the aqueous cleavage of the Sn-O bond of Sn(OH)-OSnOH (a cluster model of SnO) by OH⁻, 3 further explicit waters, etchant at 1 mol/L, hydrolysis by ωB97M-V/SMD//B3LYP-D4 (remark: this method missed its lab check; no saddle was found, so a constrained structure stands in for it; includes the metal's uptake of water; the metal may hold too few waters; forms with a further bridge, which can be much lower, were left out) => classical barrier height for Sn–O bond rupture relative to separated reactants -142.3 kJ mol⁻¹
Ge cluster model GeH(GeH3)2-GeH3 undergoing Ge-Ge oxidation by peroxyacetic acid in water, single-step oxidation in 1 M etchant, 3 extra water molecules treated explicitly by ωB97M-V/SMD//B3LYP-D4 (remark: this method missed its lab check; probably too high, as this functional overestimates saddles with a long O-O bond) => electronic energy of the transition state relative to the separated reactants (2 Ge-O bonds form, Ge-Ge breaks, O-O breaks and H transfer) 95.7 kJ/mol